Calculated properties

[DFT-PBEsol] Ba₂Mg₂P₂O (space group I4/mmm) (remark: doubtful): hole effective mass (harmonic mean over directions) = 0.495 mₑ
[LDA (VWN)] Zn₂CuAl (space group Cmmm): density of electronic states g(E) within roughly 0.2 eV on either side of the Fermi level = 0.298 states/eV per atom, average vF = 10.29 10⁵ m/s